Relaxed structures from a DFT study of a Si vacancy near the interface of Si2N2O on Si(001)

They can include metastable forms and reference structures, such as a clean host or a free molecule. Learned potentials proposed many of the starting structures, and made any amorphous part.

A periodic cell (H8N50O25Si160, charge -1, net moment 1 μB), relaxed in r2SCAN:
243
Lattice="11.5491 0 0 0 11.5491 0 -0.0578 0.2343 28.0609" pbc="T T T"
O 7.363 7.614 0.126
N 11.312 0.239 0.181
N 3.503 3.158 0.212
O 6.159 3.168 0.554
Si 6.524 11.543 0.656
Si 9.548 3.956 0.808
Si 1.388 0.34 0.858
Si 5.891 7.745 0.869
Si 1.389 7.786 0.927
Si 9.695 0.139 0.989
Si 2.267 4.005 0.977
Si 10.512 7.852 1.011
Si 5.869 2.04 1.757
Si 1.913 9.839 2.033
Si 9.709 5.925 2.126
Si 5.956 9.738 2.114
Si 9.574 2.095 2.281
Si 1.721 2.156 2.311
Si 2.019 5.947 2.278
Si 5.779 5.93 2.294
Si 9.773 9.72 2.257
Si 3.899 2.072 3.272
Si 3.909 9.826 3.374
Si 7.588 2.09 3.473
Si 7.772 5.936 3.519
Si 0.044 5.8 3.578
Si 3.896 5.974 3.64
Si 7.8 9.682 3.565
Si 0.12 9.785 3.613
Si 11.448 2.069 3.708
Si 7.703 0.137 4.844
Si 3.908 0.196 4.764
Si 3.889 3.928 4.805
Si 7.714 3.986 4.867
Si 0.05 7.795 4.9
Si 3.913 7.946 4.884
Si 0.012 0.123 4.994
Si 11.534 3.972 5.024
Si 7.753 7.806 4.963
Si 5.783 0.126 6.212
Si 2.005 0.154 6.226
Si 1.99 3.939 6.232
Si 5.782 3.985 6.215
Si 9.601 0.116 6.282
Si 9.588 3.974 6.305
Si 1.981 7.836 6.257
Si 9.681 7.812 6.308
Si 5.803 7.852 6.291
Si 1.967 2.048 7.624
Si 9.616 2.042 7.646
Si 5.794 2.059 7.584
Si 1.981 5.867 7.586
Si 5.766 5.881 7.617
Si 1.962 9.774 7.607
Si 5.79 9.786 7.634
Si 9.623 5.878 7.668
Si 9.62 9.752 7.66
Si 0.02 2.04 8.972
Si 7.688 2.044 8.994
Si 3.882 2.061 8.978
Si 0.048 5.835 8.959
Si 3.855 5.852 8.999
Si 7.682 5.867 9.007
Si 0.033 9.759 8.982
Si 3.866 9.761 9.003
Si 7.692 9.764 9.025
Si 0.035 7.771 10.282
Si 3.851 7.792 10.312
Si 7.669 7.802 10.334
Si 0.018 0.137 10.352
Si 3.864 0.165 10.357
Si 7.686 0.154 10.391
Si 0.023 3.934 10.382
Si 3.844 3.938 10.405
Si 7.686 3.935 10.399
Si 9.642 7.76 11.61
Si 9.64 0.133 11.712
Si 1.94 0.192 11.72
Si 9.637 3.918 11.75
Si 1.937 7.79 11.673
Si 5.745 7.753 11.69
Si 5.754 0.153 11.764
Si 1.917 3.924 11.806
Si 5.757 3.906 11.784
Si 9.64 9.678 12.935
Si 9.594 5.887 13.042
Si 5.709 9.697 12.978
Si 1.92 9.763 12.95
Si 5.764 5.841 13.106
Si 1.936 5.901 13.101
Si 9.673 2.003 13.17
Si 1.906 2.02 13.259
Si 5.738 2.031 13.251
Si 7.679 9.549 14.196
Si 3.786 9.706 14.339
Si 0.009 9.837 14.278
Si 11.506 6.007 14.383
Si 7.748 1.95 14.525
Si 3.863 5.822 14.5
Si 7.694 5.79 14.462
Si 3.802 1.996 14.708
Si -0.021 2.052 14.69
Si 7.659 11.37 15.587
Si 3.779 7.812 15.731
Si 7.597 7.756 15.733
Si -0.024 8.008 15.67
Si 0.004 4.202 15.847
Si 7.822 3.898 15.904
Si 3.794 11.446 15.915
Si 11.437 11.5 15.944
Si 3.809 4.02 16.076
Si 9.549 8.222 16.918
Si 5.845 10.686 16.888
Si 1.847 7.868 17.088
Si 5.649 8.166 17.085
Si 5.888 3.679 17.224
Si 9.355 11.115 17.167
Si 9.738 4.423 17.323
Si 1.802 4.644 17.328
Si 1.817 11.098 17.27
O 9.26 1.008 17.989
N 1.681 6.304 18.028
N 1.889 9.44 18
N 9.091 9.59 18.064
N 6.057 2.188 18.253
H 10.083 3.348 18.278
O 1.514 3.491 18.48
Si 9.758 6.581 18.474
O 5.324 7.266 18.467
N 1.915 0.643 18.62
N 6.295 4.694 18.629
Si 6.132 0.482 18.719
N 8.249 7.149 19.114
Si 1.719 2.194 19.427
Si 8.821 1.447 19.476
Si 6.619 3.255 19.496
Si 5.486 5.963 19.457
Si 8.293 8.846 19.499
N 11.013 7.051 19.642
N 4.842 11.174 19.59
Si 3.307 0.32 19.718
Si 1.108 6.554 19.684
Si 1.658 9.438 19.712
N 7.472 0.463 19.864
N 8.22 3.006 19.946
H 7.906 6.67 19.943
N 3.361 2.023 19.982
N 4.084 5.113 19.992
O 6.806 9.357 19.971
O 0.087 9.638 20.09
N 2.117 7.89 20.347
O 10.096 1.147 20.427
N 2.534 10.609 20.628
Si 4.097 3.391 20.676
O 5.696 3.112 20.838
N 1.317 5.308 20.775
Si 10.83 8.381 20.752
Si 5.484 9.968 20.765
N 0.772 2.489 20.914
O 6.229 6.416 20.898
N 9.217 8.802 20.959
Si 2.976 5.451 21.24
N 4.743 8.543 21.506
Si 7.449 0.323 21.582
Si 10.814 2.058 21.567
Si 8.401 3.264 21.663
O 10.012 3.487 21.759
Si 1.296 3.899 21.786
Si 3.077 8.095 21.832
N 3.016 3.859 21.864
N 5.984 11.111 21.976
H 7.674 4.45 22.094
Si 5.897 7.353 22.229
O 11.47 8.097 22.217
Si 2.385 10.74 22.304
N 8.643 10.962 22.357
N 7.993 1.768 22.462
N 3.071 6.544 22.523
Si 8.656 9.274 22.512
O 1.019 11.397 22.803
O 3.575 11.638 22.845
N 7.234 8.295 22.851
N 2.515 9.207 22.981
Si 5.12 0.305 23.227
N 10.7 1.412 23.179
N 5.079 2.025 23.3
H 5.951 2.535 23.349
Si 9.089 0.726 23.399
N 0.732 4.29 23.41
N 5.352 6.288 23.629
Si 11.017 8.024 23.78
H 7.024 8.399 23.844
Si 0.746 1.058 23.855
N 2.104 2.115 23.872
N 9.722 9.161 23.927
Si 3.715 5.919 24.029
N 10.347 6.473 23.967
O 7.715 5.578 24.226
Si 3.781 2.554 24.252
N 3.407 4.265 24.432
Si 11.247 5.11 24.433
Si 1.794 3.641 24.643
Si 2.131 9.321 24.642
N 0.821 8.164 24.846
N 5.539 11.393 24.796
Si 9.107 5.841 24.945
H 1.68 10.648 24.931
N 8.518 11.628 24.918
Si 6.325 5.879 24.98
N 9.874 4.312 25.096
H 5.654 10.429 25.071
Si 9.209 10.095 25.285
O 0.495 0.689 25.408
N 3.173 6.762 25.438
O 3.412 9.287 25.709
O 6.414 7.296 25.789
N 4.034 1.959 25.868
N 0.631 5.532 25.856
Si 1.478 6.968 25.9
Si 5.401 0.984 26.069
O 6.081 4.689 26.094
O 8.073 9.27 26.108
N 6.821 2.026 26.229
N 1.505 3.165 26.268
O 8.871 6.731 26.288
O 10.4 10.511 26.306
Si 8.227 1.033 26.393
N 9.769 1.765 26.387
Si 9.738 3.45 26.543
Si 10.96 0.503 26.561
Si 7.701 7.803 26.635
Si 3.521 7.958 26.655
Si 2.872 2.365 27.088
Si 6.758 3.545 27.119
Si 0.804 4.405 27.235
N 1.958 7.705 27.39
O 5.443 11.621 27.431
N 8.373 3.947 27.488
O 2.327 0.893 27.661
H 10.047 8.201 27.658
N 10.799 4.014 27.753
O 4.677 8.044 27.759
N 8.134 0.305 28.013

A periodic cell (H8N50O25Si160), relaxed in r2SCAN:
243
Lattice="11.5491 0 0 0 11.5491 0 -0.0578 0.2343 28.0609" pbc="T T T"
O 7.345 7.668 0.122
N 11.268 0.254 0.198
N 3.549 2.86 0.289
O 6.047 3.422 0.438
Si 6.388 0.182 0.608
Si 9.538 3.937 0.836
Si 1.336 0.253 0.877
Si 1.39 7.732 0.92
Si 5.895 7.894 0.869
Si 9.634 0.176 1.009
Si 10.511 7.85 1.009
Si 5.032 2.285 1.139
Si 2.261 3.841 1.051
Si 9.724 5.916 2.12
Si 1.89 9.778 2.051
Si 5.941 9.9 2.131
Si 9.751 9.726 2.24
Si 9.467 2.094 2.332
Si 2.026 5.878 2.259
Si 1.678 2.038 2.387
Si 5.82 6.166 2.447
Si 3.892 2.097 3.329
Si 3.898 9.843 3.373
Si 7.431 2.013 3.46
Si 0.049 5.765 3.583
Si 7.825 5.869 3.559
Si 7.794 9.706 3.57
Si 0.091 9.769 3.616
Si 11.366 2.057 3.719
Si 3.88 5.939 3.655
Si 3.934 0.196 4.779
Si 7.749 0.145 4.878
Si 3.887 3.922 4.862
Si 7.704 3.889 4.865
Si 0.044 7.775 4.891
Si 3.923 7.965 4.878
Si 0.01 0.109 5.002
Si 11.521 3.95 5.04
Si 7.734 7.814 4.952
Si 5.814 0.104 6.221
Si 2.015 0.156 6.222
Si 5.796 3.968 6.239
Si 1.974 7.815 6.248
Si 9.621 0.083 6.317
Si 1.973 3.932 6.256
Si 9.572 3.951 6.318
Si 5.801 7.829 6.297
Si 9.677 7.781 6.303
Si 1.968 2.036 7.637
Si 5.799 2.037 7.597
Si 1.975 5.86 7.598
Si 5.766 5.864 7.63
Si 1.978 9.767 7.596
Si 5.792 9.771 7.641
Si 9.624 2.021 7.66
Si 9.616 5.857 7.672
Si 9.63 9.719 7.672
Si 0.022 2.026 8.983
Si 3.886 2.045 8.985
Si 7.693 2.027 9.002
Si 0.043 5.827 8.965
Si 3.853 5.839 9.006
Si 7.682 5.854 9.017
Si 0.048 9.728 8.982
Si 3.869 9.742 9.007
Si 7.698 9.741 9.029
Si 0.022 0.117 10.348
Si 0.045 7.754 10.293
Si 3.852 7.777 10.319
Si 7.672 7.787 10.343
Si 3.866 0.148 10.36
Si 7.689 0.135 10.393
Si 0.026 3.924 10.386
Si 3.845 3.924 10.41
Si 7.688 3.92 10.405
Si 9.648 7.748 11.613
Si 9.644 0.115 11.711
Si 1.941 0.175 11.72
Si 5.746 7.74 11.696
Si 1.943 7.774 11.683
Si 5.756 0.137 11.765
Si 1.919 3.913 11.808
Si 5.759 3.894 11.787
Si 9.64 3.908 11.752
Si 9.643 9.664 12.936
Si 9.598 5.876 13.043
Si 5.71 9.684 12.981
Si 1.922 9.75 12.951
Si 5.766 5.829 13.109
Si 1.939 5.886 13.106
Si 5.739 2.019 13.25
Si 9.677 1.991 13.167
Si 1.906 2.008 13.256
Si 7.683 9.538 14.195
Si 3.786 9.698 14.339
Si 0.013 9.827 14.277
Si 11.509 5.997 14.384
Si 7.752 1.941 14.521
Si 3.865 5.811 14.502
Si 7.698 5.781 14.461
Si -0.019 2.043 14.688
Si 3.802 1.986 14.705
Si 7.666 11.363 15.579
Si 7.602 7.747 15.732
Si 3.779 7.804 15.728
Si -0.02 7.999 15.669
Si 0.005 4.194 15.847
Si 7.826 3.89 15.901
Si 3.795 11.439 15.912
Si 11.441 11.492 15.939
Si 3.806 4.01 16.072
Si 9.555 8.217 16.914
Si 5.849 10.68 16.875
Si 1.85 7.863 17.09
Si 5.652 8.163 17.075
Si 5.885 3.675 17.212
Si 9.361 11.112 17.16
Si 9.74 4.418 17.323
Si 1.801 4.641 17.328
Si 1.818 11.094 17.267
O 9.272 1.009 17.978
N 1.682 6.3 18.032
N 1.891 9.437 18
N 9.098 9.587 18.058
N 6.056 2.186 18.242
H 10.089 3.345 18.28
O 1.509 3.493 18.486
Si 9.762 6.578 18.473
O 5.319 7.267 18.458
N 1.913 0.643 18.616
N 6.287 4.692 18.617
Si 6.134 0.481 18.699
N 8.255 7.149 19.111
Si 1.715 2.193 19.425
Si 5.483 5.964 19.444
Si 8.824 1.451 19.461
Si 6.615 3.254 19.484
Si 8.296 8.847 19.489
N 11.014 7.05 19.646
N 4.835 11.172 19.56
Si 3.305 0.323 19.709
Si 1.108 6.552 19.686
Si 1.659 9.439 19.71
N 7.478 0.462 19.846
N 8.217 3.009 19.934
H 7.906 6.67 19.937
N 3.357 2.025 19.983
N 4.084 5.117 19.998
O 6.805 9.355 19.953
O 0.09 9.641 20.093
O 10.091 1.153 20.425
N 2.113 7.891 20.353
N 2.534 10.612 20.628
Si 4.096 3.394 20.672
Si 5.478 9.97 20.731
O 5.695 3.112 20.829
N 1.317 5.306 20.782
Si 10.832 8.384 20.75
N 0.772 2.487 20.919
O 6.235 6.426 20.878
N 9.219 8.811 20.955
Si 2.976 5.455 21.245
N 4.737 8.551 21.488
Si 7.45 0.327 21.562
Si 10.807 2.066 21.562
Si 8.394 3.27 21.648
O 10.005 3.494 21.757
Si 1.301 3.895 21.787
Si 3.074 8.103 21.832
N 3.022 3.862 21.874
N 5.976 11.122 21.931
H 7.666 4.454 22.083
Si 5.902 7.375 22.193
O 11.468 8.101 22.221
Si 2.379 10.751 22.302
N 7.981 1.775 22.45
N 8.633 10.971 22.365
N 3.062 6.55 22.53
Si 8.661 9.284 22.505
N 7.228 8.321 22.832
O 1.015 11.402 22.818
O 3.562 11.668 22.834
N 2.522 9.22 22.989
Si 5.119 0.322 23.17
N 10.688 1.423 23.178
N 5.069 2.04 23.28
H 5.931 2.568 23.304
Si 9.074 0.743 23.396
N 0.732 4.286 23.415
N 5.361 6.307 23.588
Si 11.033 8.038 23.786
H 6.993 8.446 23.816
Si 0.727 1.069 23.856
N 2.08 2.135 23.887
N 9.728 9.171 23.931
Si 3.734 5.924 24.018
N 10.385 6.487 24.012
Si 3.758 2.551 24.217
O 7.759 5.673 24.177
Si 11.253 5.1 24.438
N 3.417 4.268 24.454
Si 2.131 9.322 24.649
Si 1.797 3.675 24.673
N 5.583 11.391 24.714
Si 6.356 5.934 24.915
N 0.843 8.137 24.854
H 1.639 10.633 24.948
N 8.518 11.654 24.93
Si 9.124 5.877 24.962
H 5.796 10.438 24.964
N 9.873 4.338 25.123
Si 9.204 10.114 25.28
O 0.474 0.703 25.415
N 3.213 6.764 25.439
O 3.401 9.301 25.728
N 4.015 1.882 25.829
N 0.731 5.44 25.845
O 6.4 7.326 25.776
Si 1.516 6.932 25.888
Si 5.421 0.946 25.997
O 6.122 4.716 25.986
O 8.06 9.296 26.099
N 6.794 2.053 26.223
N 1.553 3.103 26.307
O 8.851 6.749 26.31
O 10.383 10.518 26.322
Si 8.211 1.067 26.404
N 9.762 1.786 26.401
Si 10.937 0.51 26.57
Si 9.743 3.467 26.562
Si 7.683 7.834 26.627
Si 3.53 7.968 26.656
Si 2.835 2.174 27.025
Si 6.766 3.612 27.054
Si 0.84 4.331 27.265
O 5.477 11.521 27.315
N 1.971 7.662 27.39
N 8.375 3.956 27.497
O 2.281 0.755 27.656
H 10.063 8.179 27.65
N 10.816 4.026 27.78
O 4.664 8.066 27.788
N 8.059 0.409 28.047

A periodic cell (H8N50O25Si160), relaxed in r2SCAN:
243
Lattice="11.5491 0 0 0 11.5491 0 -0.0578 0.2343 28.0609" pbc="T T T"
O 7.376 7.712 0.107
N 11.305 0.212 0.22
N 2.097 4.596 0.574
Si 6.491 0.066 0.695
Si 1.387 0.1 0.858
Si 3.054 3.123 0.88
Si 9.597 4.012 0.888
Si 1.36 7.743 0.886
Si 5.905 7.737 0.868
Si 9.675 0.144 1.019
Si 10.486 7.86 0.989
O 4.705 3.128 1.214
Si 1.93 5.74 1.958
Si 5.86 5.702 1.991
Si 5.612 1.929 2.054
Si 1.906 9.688 2.08
Si 5.942 9.736 2.121
Si 9.676 5.96 2.156
Si 9.562 2.1 2.288
Si 9.747 9.707 2.262
Si 1.909 1.8 2.412
Si 3.898 5.7 3.333
Si 3.908 9.671 3.4
Si 7.56 2.104 3.498
Si 0.066 5.713 3.486
Si 7.694 5.908 3.462
Si 11.494 2.04 3.646
Si 0.095 9.725 3.621
Si 7.778 9.657 3.572
Si 3.877 1.691 3.654
Si 3.879 7.671 4.732
Si 7.683 0.106 4.849
Si 3.872 3.807 4.788
Si 7.701 3.992 4.872
Si 0.06 7.701 4.854
Si 7.717 7.75 4.933
Si 0.018 0.085 4.972
Si -0.001 3.927 4.985
Si 3.879 11.408 5.009
Si 1.984 3.872 6.224
Si 5.763 3.914 6.209
Si 1.989 7.717 6.202
Si 5.751 7.725 6.226
Si 9.599 0.075 6.263
Si 9.596 3.922 6.276
Si 9.67 7.728 6.255
Si 1.937 11.574 6.321
Si 5.82 11.55 6.296
Si 1.956 1.982 7.629
Si 5.781 1.99 7.589
Si 9.61 1.995 7.631
Si 1.97 5.791 7.582
Si 5.753 5.803 7.612
Si 9.624 5.819 7.649
Si 1.935 9.629 7.627
Si 5.786 9.638 7.641
Si 9.623 9.676 7.616
Si 0.007 1.99 8.969
Si 3.871 2.009 8.982
Si 7.684 1.991 8.985
Si 0.038 5.78 8.955
Si 3.844 5.798 8.997
Si 7.68 5.803 8.991
Si 0.008 9.662 8.986
Si 3.857 9.688 9.002
Si 7.702 9.663 9.007
Si 3.856 0.106 10.347
Si 0.018 7.701 10.3
Si 3.844 7.734 10.319
Si 7.68 7.728 10.337
Si 0.011 11.623 10.33
Si 0.014 3.885 10.38
Si 3.835 3.891 10.406
Si 7.683 3.882 10.394
Si 7.679 11.631 10.358
Si 9.636 7.703 11.629
Si 5.753 0.109 11.746
Si 1.929 0.151 11.708
Si 9.63 3.881 11.75
Si 1.93 7.75 11.677
Si 5.746 7.71 11.687
Si 9.632 11.632 11.693
Si 1.908 3.89 11.804
Si 5.753 3.872 11.778
Si 9.638 9.64 12.931
Si 1.913 9.731 12.945
Si 5.709 9.662 12.969
Si 5.763 5.807 13.107
Si 9.591 5.843 13.058
Si 1.929 5.867 13.105
Si 1.899 1.988 13.249
Si 5.736 1.997 13.236
Si 9.668 1.963 13.157
Si 7.678 9.53 14.192
Si 3.783 9.694 14.33
Si 0.006 9.822 14.275
Si 11.505 5.99 14.392
Si 7.745 1.932 14.516
Si 3.858 5.807 14.499
Si 7.689 5.768 14.469
Si -0.026 2.037 14.682
Si 3.799 1.982 14.694
Si 7.663 11.359 15.577
Si 7.596 7.743 15.732
Si 3.776 7.806 15.723
Si -0.025 8.001 15.673
Si 7.824 3.881 15.907
Si 0.002 4.191 15.854
Si 3.797 11.441 15.904
Si 11.439 11.495 15.938
Si 3.802 4.009 16.071
Si 9.546 8.225 16.915
Si 5.85 10.69 16.883
Si 1.851 7.883 17.091
Si 5.649 8.176 17.07
Si 5.882 3.684 17.214
Si 9.359 11.123 17.16
Si 9.738 4.425 17.332
Si 1.799 4.658 17.331
Si 1.823 11.118 17.265
O 9.264 1.016 17.989
N 1.685 6.319 18.036
N 1.899 9.463 18.001
N 9.092 9.6 18.058
N 6.053 2.202 18.254
H 10.091 3.357 18.293
O 1.505 3.525 18.504
Si 9.759 6.597 18.48
O 5.318 7.288 18.457
N 1.927 0.679 18.611
N 6.279 4.708 18.62
Si 6.143 0.501 18.708
N 8.257 7.173 19.129
Si 1.718 2.225 19.437
Si 5.484 5.988 19.442
Si 8.827 1.475 19.469
Si 6.611 3.274 19.491
Si 8.294 8.874 19.495
N 11.018 7.082 19.646
N 4.848 11.212 19.583
Si 3.314 0.361 19.709
Si 1.112 6.582 19.688
Si 1.669 9.475 19.711
N 7.479 0.492 19.868
N 8.216 3.035 19.936
N 3.357 2.06 19.999
N 4.086 5.147 20.008
H 7.911 6.696 19.957
O 6.809 9.393 19.974
O 0.1 9.679 20.092
O 10.1 1.194 20.432
N 2.12 7.926 20.352
N 2.543 10.656 20.631
Si 4.096 3.43 20.682
Si 10.837 8.421 20.743
O 5.693 3.137 20.843
N 1.324 5.345 20.796
Si 5.486 10.018 20.757
N 0.782 2.53 20.941
O 6.235 6.463 20.872
N 9.228 8.858 20.953
Si 2.982 5.494 21.256
N 4.739 8.597 21.494
Si 7.447 0.373 21.585
Si 10.812 2.112 21.567
Si 8.398 3.313 21.645
O 10.008 3.54 21.757
Si 1.306 3.942 21.808
Si 3.074 8.145 21.83
N 3.03 3.901 21.895
N 5.977 11.168 21.978
H 7.666 4.499 22.068
Si 5.907 7.424 22.176
O 11.471 8.132 22.213
Si 2.392 10.803 22.304
N 8.637 11.02 22.382
N 7.987 1.825 22.464
N 3.066 6.596 22.534
Si 8.67 9.33 22.501
N 7.232 8.372 22.82
O 1.032 11.474 22.809
O 3.576 11.693 22.887
N 2.516 9.267 22.975
Si 5.129 0.358 23.239
N 10.697 1.477 23.188
N 5.088 2.079 23.345
H 5.938 2.621 23.288
Si 9.086 0.796 23.404
N 0.748 4.345 23.445
N 5.371 6.355 23.566
Si 11.045 8.085 23.779
H 6.969 8.534 23.793
Si 0.736 1.123 23.863
N 2.096 2.183 23.937
N 9.739 9.216 23.922
Si 3.741 5.984 24.023
N 10.412 6.53 24.031
O 7.799 5.715 24.149
Si 3.772 2.62 24.255
N 3.423 4.331 24.478
Si 11.289 5.162 24.489
Si 2.15 9.385 24.636
Si 1.804 3.726 24.699
N 0.853 8.211 24.838
N 5.573 11.459 24.813
Si 6.391 6.01 24.865
H 1.667 10.699 24.936
N 8.553 11.719 24.948
Si 9.148 5.915 24.968
H 5.67 10.495 25.099
N 9.912 4.387 25.18
Si 9.22 10.157 25.273
O 0.477 0.754 25.42
N 3.225 6.841 25.428
O 6.424 7.377 25.747
O 3.444 9.371 25.688
N 4.008 1.986 25.89
O 6.166 4.757 25.917
N 0.745 5.544 25.901
Si 1.534 7.029 25.884
Si 5.411 1.052 26.074
O 8.07 9.343 26.079
N 6.836 2.114 26.247
N 1.514 3.193 26.343
O 8.853 6.782 26.306
O 10.409 10.54 26.31
Si 8.252 1.098 26.437
N 9.803 1.822 26.48
Si 10.968 0.521 26.592
Si 9.838 3.507 26.622
Si 7.698 7.882 26.62
Si 3.552 8.048 26.642
Si 2.722 2.124 27.024
Si 6.857 3.703 26.972
Si 0.925 4.477 27.328
N 1.977 7.802 27.354
N 8.427 3.995 27.548
O 5.428 11.73 27.456
O 2.242 0.635 27.564
H 10.016 8.22 27.641
O 4.7 8.116 27.747
N 10.901 4.104 27.849
N 8.103 0.366 28.043

A periodic cell (H8N50O25Si160), relaxed in r2SCAN:
243
Lattice="11.5491 0 0 0 11.5491 0 -0.0578 0.2343 28.0609" pbc="T T T"
O 7.363 7.628 0.119
N 11.316 0.236 0.176
N 3.493 3.141 0.241
O 6.156 3.201 0.574
Si 6.537 11.548 0.64
Si 1.389 0.338 0.849
Si 9.557 3.948 0.808
Si 5.895 7.789 0.838
Si 1.386 7.792 0.911
Si 9.702 0.138 0.981
Si 2.249 3.998 0.983
Si 10.512 7.86 0.998
Si 5.873 2.049 1.76
Si 1.908 9.838 2.026
Si 9.724 5.925 2.109
Si 5.956 9.758 2.135
Si 1.723 2.144 2.314
Si 9.582 2.089 2.279
Si 1.99 5.952 2.271
Si 9.778 9.72 2.251
Si 5.789 6.098 2.413
Si 3.898 2.055 3.268
Si 3.9 9.826 3.367
Si 7.597 2.081 3.47
Si 7.814 5.91 3.531
Si 0.035 5.798 3.589
Si 3.86 5.931 3.641
Si 7.81 9.68 3.562
Si 0.121 9.78 3.612
Si 11.449 2.062 3.709
Si 7.706 0.134 4.849
Si 3.907 0.19 4.772
Si 3.897 3.892 4.822
Si 7.714 3.962 4.882
Si 0.047 7.793 4.9
Si 3.92 7.953 4.873
Si 0.014 0.115 4.994
Si 11.534 3.962 5.024
Si 7.748 7.813 4.97
Si 2.004 0.143 6.228
Si 5.784 0.114 6.212
Si 1.987 3.925 6.235
Si 5.785 3.971 6.228
Si 1.98 7.812 6.25
Si 9.604 0.109 6.282
Si 9.594 3.961 6.312
Si 5.8 7.832 6.291
Si 9.685 7.791 6.312
Si 1.968 2.035 7.628
Si 5.796 2.043 7.592
Si 1.983 5.851 7.588
Si 5.767 5.867 7.625
Si 1.972 9.76 7.599
Si 5.787 9.776 7.634
Si 9.618 2.029 7.65
Si 9.624 5.863 7.675
Si 9.614 9.741 7.654
Si 0.021 2.029 8.974
Si 3.882 2.05 8.981
Si 7.69 2.031 8.998
Si 0.051 5.822 8.96
Si 3.854 5.84 9.003
Si 7.684 5.855 9.012
Si 0.035 9.738 8.972
Si 3.867 9.748 9.005
Si 7.691 9.748 9.024
Si 0.019 0.121 10.344
Si 0.036 7.758 10.281
Si 3.851 7.781 10.315
Si 7.669 7.791 10.336
Si 7.686 0.14 10.39
Si 3.865 0.153 10.357
Si 0.025 3.922 10.384
Si 3.845 3.926 10.409
Si 7.687 3.923 10.402
Si 9.644 7.749 11.609
Si 9.642 0.118 11.709
Si 1.94 0.179 11.718
Si 9.638 3.908 11.75
Si 5.745 7.742 11.692
Si 1.938 7.78 11.674
Si 5.754 0.141 11.764
Si 1.918 3.913 11.807
Si 5.758 3.896 11.786
Si 9.64 9.666 12.934
Si 1.919 9.753 12.949
Si 9.595 5.877 13.041
Si 5.708 9.687 12.978
Si 5.766 5.831 13.106
Si 1.936 5.891 13.101
Si 5.739 2.02 13.25
Si 9.675 1.992 13.166
Si 1.906 2.009 13.257
Si 7.68 9.54 14.195
Si 3.786 9.699 14.338
Si 0.009 9.829 14.276
Si 11.507 5.999 14.382
Si 7.75 1.94 14.523
Si 3.864 5.813 14.499
Si 7.696 5.781 14.461
Si -0.02 2.044 14.688
Si 3.802 1.987 14.706
Si 7.661 11.362 15.584
Si 7.597 7.748 15.732
Si 3.78 7.804 15.728
Si -0.024 8 15.668
Si 0.005 4.195 15.844
Si 7.825 3.889 15.902
Si 3.795 11.438 15.912
Si 11.438 11.493 15.941
Si 3.81 4.012 16.072
Si 9.55 8.216 16.914
Si 5.846 10.68 16.886
Si 1.849 7.863 17.086
Si 5.65 8.161 17.082
Si 5.889 3.673 17.221
Si 9.357 11.109 17.164
Si 9.74 4.416 17.321
Si 1.803 4.64 17.325
Si 1.819 11.093 17.266
O 9.262 1.004 17.984
N 1.683 6.299 18.024
N 1.891 9.436 17.995
N 9.093 9.584 18.059
N 6.059 2.184 18.249
H 10.088 3.34 18.274
O 1.514 3.488 18.478
Si 9.759 6.576 18.472
O 5.325 7.263 18.464
N 1.918 0.64 18.614
N 6.295 4.69 18.624
Si 6.135 0.479 18.715
N 8.251 7.144 19.112
Si 1.72 2.191 19.422
Si 8.824 1.445 19.471
Si 6.62 3.252 19.493
Si 5.488 5.96 19.453
Si 8.294 8.842 19.494
N 11.015 7.049 19.638
N 4.845 11.172 19.586
Si 3.311 0.319 19.712
Si 1.11 6.552 19.68
Si 1.661 9.436 19.708
N 7.475 0.461 19.86
N 8.223 3.005 19.941
H 7.909 6.666 19.941
N 3.363 2.021 19.978
N 4.085 5.111 19.989
O 6.808 9.355 19.968
O 0.091 9.638 20.087
N 2.119 7.889 20.344
O 10.098 1.146 20.423
N 2.538 10.608 20.624
Si 4.099 3.389 20.671
Si 10.832 8.381 20.746
O 5.697 3.109 20.835
N 1.318 5.307 20.773
Si 5.486 9.967 20.76
N 0.776 2.487 20.912
O 6.229 6.413 20.896
N 9.219 8.801 20.955
Si 2.979 5.45 21.237
N 4.745 8.543 21.504
Si 7.451 0.323 21.577
Si 10.816 2.058 21.561
Si 8.404 3.265 21.656
O 10.016 3.487 21.756
Si 1.298 3.898 21.779
Si 3.079 8.096 21.826
N 3.018 3.858 21.863
N 5.987 11.11 21.974
H 7.678 4.451 22.089
Si 5.899 7.355 22.221
O 11.471 8.095 22.212
Si 2.389 10.742 22.298
N 8.645 10.963 22.355
N 7.995 1.77 22.457
N 3.072 6.544 22.519
Si 8.657 9.274 22.504
N 7.237 8.295 22.846
O 1.023 11.397 22.801
O 3.578 11.636 22.849
N 2.515 9.208 22.977
Si 5.125 0.303 23.223
N 10.704 1.414 23.176
N 5.088 2.023 23.303
H 5.956 2.539 23.325
Si 9.092 0.73 23.39
N 0.736 4.289 23.41
N 5.354 6.291 23.629
Si 0.749 1.059 23.848
Si 11.017 8.025 23.773
H 7.015 8.414 23.835
N 2.112 2.113 23.875
N 9.722 9.161 23.924
Si 3.717 5.921 24.021
N 10.348 6.472 23.965
Si 3.788 2.558 24.245
O 7.714 5.576 24.232
N 3.414 4.267 24.431
Si 11.247 5.109 24.428
Si 1.802 3.64 24.634
Si 2.129 9.325 24.633
N 0.82 8.166 24.842
N 5.543 11.395 24.797
Si 9.109 5.843 24.943
H 1.677 10.649 24.934
N 8.522 11.633 24.915
Si 6.323 5.881 24.98
N 9.875 4.314 25.099
H 5.658 10.431 25.072
Si 9.212 10.098 25.276
O 0.499 0.698 25.406
N 3.173 6.76 25.436
O 3.412 9.291 25.703
O 6.409 7.298 25.794
N 4.042 1.97 25.871
N 0.625 5.538 25.858
Si 1.477 6.97 25.891
Si 5.403 0.987 26.065
O 6.083 4.697 26.107
O 8.073 9.278 26.105
N 6.823 2.03 26.248
N 1.519 3.175 26.267
O 8.872 6.734 26.289
O 10.401 10.512 26.303
Si 8.231 1.035 26.385
N 9.771 1.767 26.395
Si 9.74 3.451 26.543
Si 10.962 0.503 26.552
Si 7.705 7.808 26.621
Si 3.518 7.962 26.64
Si 2.877 2.367 27.081
Si 6.761 3.554 27.127
Si 0.805 4.411 27.224
N 1.96 7.705 27.385
O 5.443 11.624 27.433
N 8.378 3.947 27.497
H 10.044 8.203 27.647
O 2.334 0.897 27.66
N 10.807 4.01 27.755
O 4.668 8.052 27.759
N 8.139 0.3 28.01
